First-principles data

r²SCAN run on amorphous In-Zn-O with In:Zn = 1:3, O atom (bonded to 1 In and 3 Zn; 2.69 Å from the defect) at interstitial H (charge +1; as a hydroxyl; nearest metals Zn at 2.3 Å, Zn at 2.5 Å, Zn at 2.5 Å, Zn at 2.5 Å and In at 2.6 Å) (remark: such values missed their lab check; a learned potential made the glass) finished: ¹⁷O quadrupole coupling constant (C_Q) = 3.19 MHz, quadrupolar asymmetry parameter η_Q = 0.50
HSE06 on r²SCAN geometries run on amorphous 1:3:6 indium-gallium-zinc oxide, O atom (bonded to 1 In and 2 Zn at 1.84 to 2.05 Å), pristine structure from quench run 8 (remark: such values missed their lab check; a learned potential made the glass) finished: ¹⁷O quadrupole coupling constant (C_Q) = 5.39 MHz
HSE06 on r²SCAN geometries run on amorphous In-Ga-O with In:Ga = 1:2, O atom (bonded to 3 In and 1 Ga; 3.10 Å from the defect) at an O vacancy (charge 0; the missing O was bonded to 2 In and 2 Ga; nearest metals In at 1.8 Å, Ga at 2.1 Å, Ga at 2.1 Å, In at 2.6 Å and Ga at 3.3 Å) (remark: such values missed their lab check; a learned potential made the glass) finished: ¹⁷O quadrupole coupling constant (C_Q) = -3.18 MHz
LAK on r²SCAN geometries run on amorphous 1:1:4 indium-gallium-zinc oxide, O atom (bonded to 1 In, 1 Ga and 2 Zn; 2.73 Å from the defect) at an O vacancy (charge +2; the missing O was bonded to 1 In, 1 Ga and 2 Zn; nearest metals Zn at 2.1 Å, Zn at 2.3 Å, Ga at 2.3 Å, In at 2.6 Å and Ga at 2.9 Å) (remark: such values missed their lab check; a learned potential made the glass) finished: ¹⁷O quadrupole coupling constant (C_Q) = -2.83 MHz
LAK on r²SCAN geometries run on amorphous 3:2:1 indium-gallium-zinc oxide, O atom (bonded to 2 In and 1 Zn; to 2 In, 1 Ga and 1 Zn without the defect; 3.29 Å from the defect) at interstitial H (charge -1; as a hydroxyl; nearest metals Ga at 2.5 Å, In at 2.6 Å, Zn at 2.6 Å, Zn at 3.0 Å and In at 3.1 Å) (remark: such values missed their lab check; a learned potential made the glass; it may ionize in a larger cell; metals trap two of the electrons, and in HSE06 such forms are almost never as stable as charge +1; includes a lasting rearrangement of the glass) finished: ¹⁷O quadrupole coupling constant (C_Q) = 3.41 MHz
HSE06 on r²SCAN geometries run on amorphous In-Zn-O with In:Zn = 1:2, O atom (bonded to 1 In and 4 Zn; 3.98 Å from the defect) at interstitial H (charge -1; as a hydroxyl; nearest metals Zn at 2.2 Å, Zn at 2.5 Å, Zn at 2.6 Å, In at 2.8 Å and In at 2.9 Å) (remark: such values missed their lab check; a learned potential made the glass; it may ionize in a larger cell; metals trap two of the electrons, and in HSE06 such forms are almost never as stable as charge +1) finished: ¹⁷O quadrupole coupling constant (C_Q) = 1.31 MHz
HSE06 on r²SCAN geometries run on amorphous 5:1:3 indium-gallium-zinc oxide, O atom (bonded to 2 In and 2 Zn; 2.90 Å from the defect) at an O vacancy holding one H (charge +1; as H on metal; the missing O was bonded to 3 In and 1 Zn; nearest metals Zn at 1.9 Å, In at 2.1 Å, In at 2.2 Å, In at 2.8 Å and Zn at 3.0 Å) (remark: such values missed their lab check; a learned potential made the glass) finished: ¹⁷O quadrupole coupling constant (C_Q) = 4.57 MHz
HSE06 on r²SCAN geometries run on amorphous 2:1:1 indium-gallium-zinc oxide, O atom (bonded to 1 In, 2 Ga and 1 Zn; 2.93 Å from the defect) at an O vacancy with one H 2.1 Å away (charge -1; as H on metal; the missing O was bonded to 2 Ga and 1 Zn; the metals nearest to the vacant site are Ga at 1.6 Å, Zn at 1.9 Å, Ga at 1.9 Å, Ga at 2.7 Å and Zn at 3.4 Å) (remark: such values missed their lab check; a learned potential made the glass; it may ionize in a larger cell; metals trap two of the electrons, and in HSE06 such forms are almost never as stable as charge +1) finished: ¹⁷O quadrupole coupling constant (C_Q) = 2.03 MHz